DFT results

According to DFT-PBEsol, mercury at the gold position (site 2 of 3) in Au5Cu6Zn (space group No. 71) (1 in 15) has a substitution energy of 0.42 eV. According to DFT-PBEsol, indium at the cadmium position (site 2 of 7) in MgCd7S4Se4 (space group No. 1) (1 in 14) has a substitution energy of 0.83 eV. At the DFT-PBEsol level, Os substituting for Ru in MgRu2Ge2 (space group I4/mmm) (1 in 10) shows a substitution energy of 0.75 eV. At the DFT (LDA) level, palladium at the germanium position (4-fold site) in Al6Ge5 (space group No. 167) (1 in 20) (remark: doubtful: it includes the strain energy of another functional's geometry) shows a substitution energy of 0.08 eV. According to hybrid DFT (HSE06), yttrium at the ytterbium position in MgZn2-type YbOs2 (1 in 12) has a substitution energy of -1.37 eV. According to MACE-MPA-0 (machine-learned potential), sulfur at the nitrogen position in Co3N (space group No. 182) (1 in 6) has a substitution energy of 0.42 eV. At the DFT (r2SCAN) level, silicon at the titanium position (12-fold site) in Ti5Se4 (space group No. 87) (1 in 15) shows a substitution energy of 1.27 eV. At the rVV10 level, germanium at the selenium position in 2H-NbSe2 (1 in 16) shows a substitution energy of 2.34 eV. According to TM, tin at the aluminum position (site 2 of 2) in Ga2Al2BAs5 (space group No. 160) (1 in 8) (remark: doubtful: it includes the strain energy of another functional's geometry) has a substitution energy of 1.53 eV. According to DFT (r2SCAN), palladium at the ruthenium position in Mo2RuAl5 (space group No. 123) (1 in 4) has a substitution energy of -0.83 eV. According to DFT-PBEsol, a chlorine substitutional in diamond (C) (1 in 54) (remark: doubtful) has a substitution energy of 14.46 eV. According to hybrid DFT (HSE06), palladium at the platinum position (6-fold site) in PuPt5 (space group No. 216) (1 in 20) (remark: not the ground state; doubtful: it includes the strain energy of another functional's geometry) has a substitution energy of -1.96 eV. At the optPBE-vdW level, antimony at the iridium position in IrGe4 (space group No. 152) (1 in 6) (remark: doubtful: it includes the strain energy of another functional's geometry) shows a substitution energy of 3.02 eV. According to SCAN+rVV10, indium at the iron position in Ba3CaFe2O9 (space group No. 164) (1 in 4) (remark: doubtful: it includes the strain energy of another functional's geometry) has a substitution energy of 2.13 eV. At the PET-OMat-S (machine-learned potential) level, iodine at the bromine position (site 2 of 3) in La4AuBr5 (space group No. 12) (1 in 15) shows a substitution energy of 0.59 eV. At the r2SCAN+rVV10 level, silver at the indium position in CoPdAu2In (space group No. 156) (1 in 6) (remark: doubtful) shows a substitution energy of 1.14 eV.